Computed values

r²SCAN gives polar orthorhombic (space group No. 29) HfO2 co-substituted with Al (3.12% of cation sites) and Gd (3.12% of cation sites) plus compensating O-site vacancies (1.56% of O sites) (stress-free, one quasi-random Hf30AlGdO63 cell, single domain, axis 1 the long one and 3 along the polarization as counted from fluorite) (remark: not checked against measurements) a piezoelectric strain constant d33 of -1.8 pm/V, a piezoelectric strain constant d31 of -5.0 pm/V, a piezoelectric strain constant d32 of -1.3 pm/V, a piezoelectric strain constant d15 of -4.0 pm/V, a piezoelectric strain constant d24 of 7.7 pm/V and an effective thin-film piezoelectric constant d33,f, clamped in plane, along c of -3.44 pm/V. r2SCAN+rVV10 gives Ge-doped polar orthorhombic (Pca2_1) ZrO2 with Ge on 3.12% of the cation sites and uncompensated vacancies on 1.56% of the O sites (stress-free, one quasi-random Zr31GeO63 cell, single domain, axis 1 the long one and 3 along the polarization as counted from fluorite) (remark: not checked against measurements) a piezoelectric strain constant d33 of -3.0 pm/V, a piezoelectric strain constant d31 of -2.6 pm/V, a piezoelectric strain constant d32 of -3.6 pm/V, a piezoelectric strain constant d15 of -4.8 pm/V, a piezoelectric strain constant d24 of 8.5 pm/V and an effective thin-film piezoelectric constant d33,f, clamped in plane, along c of -4.88 pm/V. LDA predicts that polar o-HfO2 with 25% of the cations replaced by Sn (stress-free, one quasi-random Hf24Sn8O64 cell, single domain, axis 1 the long one and 3 along the polarization as counted from fluorite) (remark: not checked against measurements) has a piezoelectric strain constant d33 of -3.9 pm/V, a piezoelectric strain constant d31 of -7.9 pm/V, a piezoelectric strain constant d32 of -0.6 pm/V, a piezoelectric strain constant d15 of -5.5 pm/V, a piezoelectric strain constant d24 of 4.1 pm/V and an effective thin-film piezoelectric constant d33,f, clamped in plane, along c of -5.67 pm/V. HSE predicts that (Na, Y)-codoped w-ZnO with Na on 8.33% and Y on 8.33% of cation sites (stress-free, one quasi-random Zn40Na4Y4O48 cell, single domain) (remark: the same calculation in r2SCAN+rVV10 missed its lab check) has a piezoelectric strain constant d33 of 19.5 pm/V, a piezoelectric strain constant d31 of -8.6 pm/V, a piezoelectric strain constant d15 of -11.0 pm/V and an effective thin-film piezoelectric constant d33,f, clamped in plane, along c of 9.21 pm/V. HSE gives (Ca, Ti)-codoped w-Al0.67Sc0.33N with Ca on 4.17% and Ti on 4.17% of cation sites (stress-free, one quasi-random Al28Sc16Ti2Ca2N48 cell, single domain) (remark: the same calculation in r2SCAN+rVV10 missed its lab check) a piezoelectric strain constant d33 of 26.6 pm/V, a piezoelectric strain constant d31 of -9.5 pm/V, a piezoelectric strain constant d15 of -2.4 pm/V and an effective thin-film piezoelectric constant d33,f, clamped in plane, along c of 13.44 pm/V. HSE predicts that (In, La)-codoped w-AlN with In on 12.5% and La on 12.5% of cation sites (stress-free, one quasi-random Al36In6La6N48 cell, single domain) (remark: the same calculation in r2SCAN+rVV10 missed its lab check) has a piezoelectric strain constant d33 of 7.7 pm/V, a piezoelectric strain constant d31 of -3.4 pm/V, a piezoelectric strain constant d15 of -6.1 pm/V and an effective thin-film piezoelectric constant d33,f, clamped in plane, along c of 5.21 pm/V. r²SCAN gives polar orthorhombic (Pca21) HfO2 with Mg on 3.12% of the cation sites and compensating vacancies on 1.56% of the O sites (stress-free, one quasi-random Hf31MgO63 cell, single domain, axis 1 the long one and 3 along the polarization as counted from fluorite) (remark: not checked against measurements) a piezoelectric strain constant d33 of -1.3 pm/V, a piezoelectric strain constant d31 of -3.6 pm/V, a piezoelectric strain constant d32 of -1.9 pm/V, a piezoelectric strain constant d15 of -3.5 pm/V, a piezoelectric strain constant d24 of 6.6 pm/V and an effective thin-film piezoelectric constant d33,f, clamped in plane, along c of -2.87 pm/V. r²SCAN gives (Ca, Ta)-codoped w-AlN with Ca on 33.3% and Ta on 16.7% of cation sites (stress-free, one quasi-random Al24Ca16Ta8N48 cell, single domain) (remark: the same calculation in r2SCAN+rVV10 missed its lab check; uncertain, as one strain is very soft; functionals disagree widely) a piezoelectric strain constant d33 of 27.8 pm/V.